DFT results

compound & system & method & remark & shift in C 1s binding energy from that of C bonded to 3 H and Al in gas-phase dimethylaluminum chloride (DMAC) [eV] \\
\hline
amorphous SiO2 with 4.1 F per nm² & C atom (in CH3; bonded to 3 H, and to Si of the surface) of reacted AlMe2Cl (split into CH3AlCl (on O) and CH3 (on Si)), coverage 0.69 per nm² & HSE06 ΔSCF on r2SCAN+rVV10 geometries & not checked against measurements; one small patch, and a learned potential made the glass; the surface is metastable, as it has a lower form; other products may be lower & 0.65 \\